DFT results

formula, symmetry, theory, remark, mixing energy relative to LaPbO₂Br and LaCdO₂Br in the I4mm structure [meV atom⁻¹]
La₂CdPbO₄Br₂, No. 38, rSCAN, doubtful: it includes the strain energy of another functional's geometry, -1.335